| Formula | Space group | System | Method | Remark | Result |
|---|---|---|---|---|---|
| tetragonal Ba2SrLa3Ca6 | #107 | +1.5% (110) biaxial strain | DFT (PBEsol) | without LO-TO splitting | highest Γ-point phonon frequency 153 cm-1 |
| tetragonal HfTiAu | #129 | - | r2SCAN+SOC | - | density of states within about 0.2 eV of the Fermi energy 0.392 states/eV per atom |
| cubic tetranickel nitride | - | +1.2% (001) biaxial strain | DFT (PBEsol) | without LO-TO splitting | highest Γ-point phonon frequency 612 cm-1 |
| cubic Ba2YAuO6 | #225 | - | optPBE-vdW | - | G_VRH 72.84 GPa; aggregate Young's modulus Y (VRH) 183.5 GPa; second-order elastic constant C11 259.3 GPa; second-order elastic constant C12 61.06 GPa; second-order elastic constant C44 59.16 GPa |
| rhombohedral CB4Cl6O | #160 | external pressure of 1.5 GPa | vdW-DF2 | - | theoretical minimum direct band gap 4.041 eV |
| orthorhombic iron orthotantalate | #22 | - | r2SCAN meta-GGA | - | V/N 12.3 Å³ per atom |
| hexagonal xenon | #194 | external pressure of 4.5 GPa | sX-LDA | - | V/N 38.4 Å³ per atom |
| tetragonal Pb5SSe3Te | #107 | -2.25% strain applied along the [001] axis | DFT-LDA | - | strain energy per atom 6.175 meV/atom; σ_uniaxial (tensile > 0) -3.391 GPa |